First-principles data

compound  symmetry  method  net spin moment [μB/atom]
triclinic strontium ruthenium oxide SrRu2O4  P-1  r2SCAN  0.0
tetragonal scandium hafnium silicide ScHfSi  I4/mmm  r2SCAN  0.1
orthorhombic cesium tin iodide Cs2SnI4  Cmce  r²SCAN+rVV10  0.0
cubic cobalt telluride CoTe2  Pa-3  r²SCAN+rVV10  0.3
rhombohedral Ta2AsTe2  R-3m  PBEsol  0.0
AlGe4N5  Cmc21  r2SCAN  0.0
Y2Sc3Ni3  R3m  r2SCAN  0.0
tetragonal Zr3GeO8  I-42m  r2SCAN  0.0